First-principles data

ordered Mg0.25Cd0.75Te (No. 121) by HSEsol => total magnetic moment per atom 0.00 μB per atom